Simulation summary

Calculations on [Bi(H3SiO4)(H2O)7]2+ (solvent: water) (dodecahedral, singlet, ligand bound by 1 O, protonated at O ×3; ligand, in any protonation state: silicate) with ωB97M-V/SMD//B3LYP-D4 with no outer waters yield a Wiberg bond order of the Bi–O bond to the ligand of 0.52, a smallest Bi–O(water) Wiberg bond index (WBI) of 0.14 and a highest WBI among the Bi–H2O bonds of 0.23.
With LAK with a full core hole on r2SCAN geometries, we obtain for an O atom (neighbours Ga at 1.85 Å (which has 4 O), In at 2.15 Å (6 O), In at 2.18 Å (6 O); 3.21 Å from the defect) at an O vacancy (charge 0; the missing O was bonded to 2 In and 1 Ga; nearest metals Ga at 1.6 Å, In at 1.9 Å, In at 2.6 Å, In at 3.5 Å and In at 3.7 Å) in amorphous In-Ga-Zn oxide (In:Ga:Zn = 3:1:1) (remark: such values missed their lab check; a learned potential made the glass; it may ionize in a larger cell) an O K-edge absorption onset shift relative to the same atom without the defect of -0.36 eV and a ΔE_centroid (O K-edge XAS, relative to the same atom without the defect) of 0.14 eV.
With r²SCAN, we obtain for a Zn atom (bonded to 4 O; 3.78 Å from the defect) at an O vacancy holding one H (charge +1; as H on metal; the missing O was bonded to 1 In and 2 Zn; nearest metals Zn at 1.8 Å, In at 2.2 Å, Zn at 2.3 Å, In at 2.8 Å and Ga at 3.1 Å) in a-InGaZnO4 (cooling rate 270 K/ps) (remark: not checked against measurements; a learned potential made the glass; includes a lasting rearrangement of the glass; without the cell's charged background, about 0.2 eV higher per unit of positive charge; with the core hole its sign may differ) a Zn 1s binding energy shift in the initial-state approximation, relative to the Zn mean in the pristine film of 0.26 eV and a Zn 1s BE shift (initial state only, same atom, defective minus pristine) of -0.23 eV.
With r2SCAN + transition-state theory with r2SCAN vibrations, we obtain for the Si vacancy on Si-terminated C49 TiSi2(021) (ideal cut) (remark: this method missed its lab check on pure metals' adatoms; another, rearranged cut of this plane is lower; this ideal face wouldn't be stable in equilibrium) a log10 D_defect (cm²/s) at 300 °C, ⊥ [100] of -14.3, a log₁₀ δD (surface mass transport, cm³/s, 100 °C, across [100], stoichiometric) of -34.4, a log₁₀ δD (surface mass transport, cm³/s, 300 °C, across [100], stoichiometric) of -25.9 and a log₁₀ δD (surface mass transport, cm³/s, 400 °C, across [100], stoichiometric) of -23.6.
Calculations on tetragonal P42/nmc Hf0.5Zr0.5O2 with Ga substituting 12.5% of the cation sites and charge-compensating vacancies on 3.12% of the O sites (in-plane lattice fixed to the polar phase's (001) plane at +2% biaxial strain, most stable orientation of this phase, one Hf14Zr14Ga4O62 special quasirandom structure) with GGA-PBEsol (remark: the same calculation in r2SCAN+rVV10 missed its lab check; the tetragonal cell is distorted, and is tetragonal only on average) yield a one third of the trace of the static dielectric tensor at fixed strain of 28.4, an out-of-plane static dielectric constant (constant strain, c axis in plane) of 29.5, a smallest principal value of εr^S (static) of 20.1, an intermediate principal static dielectric constant at constant strain of 28.7 and an ε_max^S (static, largest principal value) of 36.5.
With RPBE//rev-vdW-DF2, we obtain for adsorbed WCl6 + adsorbed H → adsorbed WCl5 + adsorbed HCl on Si-terminated tetragonal WSi2(112) (remark: only an estimate, as no saddle converged) an activation barrier from reactants adsorbed at infinite separation of 1.22 eV.
With r²SCAN, we obtain for (0001) intrinsic stacking fault of type I2 with an B interstitial in osmium (Os) (P63/mmc, hexagonal) a boron Bader net charge at the most energetically favourable site within the fault of -0.17 e, a shortest interatomic distance from B at its lowest-energy position in the fault of 2.076 Å, a net atomic charge of B from Bader analysis, far from the fault of -0.21 e, a distance between B and its closest neighboring atom, far from the fault of 2.035 Å and a relaxation volume at a bulk-like site far from the fault plane of 8.2 Å3.
Calculations on an O vacancy in a stack of monoclinic ZrO2(010) between TiN(001) electrodes with 5.5 more O per nm² (4.6 Å from the electrode's outer plane at interface 2, in the monoclinic ZrO2, at a site bonded to 4 Zr, 9.2×10¹³ per cm²) with HSE (remark: one site in one model; only metastable here) yield a charge state adopted at the electrode's Fermi energy of 1 e, a ΔN_Bader of the electrode due to the defect (positive for electrons gained) of 0.39 and a closest Zr-Zr approach across the vacancy of 3.44 Å.
With RPBE + a wind-force scattering model, we obtain for the jump of one host Si atom into a neighboring Si vacancy in CaSi2 (R-3m) (2.43 Å jump with fractional vector -0.33, 0.33, -0.03, from the 6c Si site whose nearest neighbor is Si at 2.43 Å to an equivalent one) (remark: the same calculation in r2SCAN missed its lab check; the scattering model may not suit this case; may be far off, as the crystal has few carriers) a wind effective valence times resistivity, K, with the current parallel to the atomic jump (negative sign for a wind force along the electron flow) of -184 micro-ohm cm.
Calculations on the reaction SiHOCH3* → CH3O* + SiH* on Si-terminated TaSi2(10-12) with harmonic transition-state theory on optB88-vdW//rev-vdW-DF2 (remark: the same calculation in rev-vdW-DF2 missed its lab check on barriers) yield a log10 kb (s⁻¹ per site, unit coverages) at 300 °C of 8.7.
Calculations on an O atom (neighbours Ga at 1.85 Å (which has 3 O), Ga at 1.88 Å (4 O), Zn at 2.01 Å (4 O); 2.07 Å from the defect) at an O vacancy (charge +1; the missing O was bonded to 1 Ga and 3 Zn; nearest metals Ga at 1.6 Å, Zn at 2.3 Å, Zn at 2.4 Å, Zn at 2.5 Å and Ga at 3.5 Å) in amorphous Ga-Zn oxide (Ga:Zn = 1:2) with HSE06 on r2SCAN geometries (remark: a learned potential made the glass; this form is never the stable one in HSE06) yield an integrated s spin density within the atom's PAW sphere of 0.003 electrons and a np↑ − np↓ within the atomic PAW sphere of 0.043 electrons.
With r2SCAN+rVV10, we obtain for a free-standing (100) film of 8 cation layers cut from rock salt (Fm-3m) MgO (2×2 cell, with 2 HF taken up on each face per 35 Å² cell) (remark: the same calculation in HSE06 missed its lab check; sensitive to the arrangement of H; the k-mesh can miss a band edge) an average bulk-referenced IP of the two surfaces of 6.58 eV.